| Crystal | Space group | Functional | Remark | E$_{TS}$(H$_{2}$S dissociation, r²SCAN) [eV] |
|---|---|---|---|---|
| Pd$_{6}$Si$_{2}$As(11$\bar{2}$1) slab | P$\bar{6}$2m | DFT-r2SCAN | on the PdAs side of (11−21), next to Pd, at a higher saddle than the lowest, with the bond at 1.72 Å | -0.48 |
| GaPt$_{5}$As(0 0 1) slab | P4/mmm | DFT-r2SCAN | on (001), next to Pt | -0.38 |